DFT results

## TiNiGe half-Heusler
HSE06 results
longitudinal speed of sound in a polycrystal: 6.557 km/s
transverse speed of sound in a polycrystal: 3.745 km/s
elastic Debye temperature: 506.2 K